Calculations on WMo (010) (Imma) (t_film = 4.4 Å) with GGA-PBEsol yield an electron work function of 4.6 eV.